With GGA-PBEsol, we obtain for beryllium-doped ZrO2 in the polar Pca2_1 phase, Be on 3.12% of cation sites with compensating V_O on 1.56% of O sites ((001) film at 0% biaxial strain, one quasi-random Zr31BeO63 cell, single domain, axis 1 the long one and 3 along the polarization as counted from fluorite) (remark: not checked against measurements) a piezoelectric modulus d33,f of a laterally clamped film along the surface normal of -5.95 pm/V. With HSE, we obtain for scandium-doped Hf0.5Zr0.5O2 in the polar Pca2_1 phase, Sc on 18.8% of cation sites with compensating V_O on 4.69% of O sites (stress-free, one quasi-random Hf13Zr13Sc6O61 cell, single domain, axis 1 the long one and 3 along the polarization as counted from fluorite) (remark: not checked against measurements; the polar phase is strongly distorted; a more distorted form of the stress-free polar phase is lower; functionals disagree widely) an effective piezoelectric coefficient d33,f of a clamped film along c of 4.90 pm/V.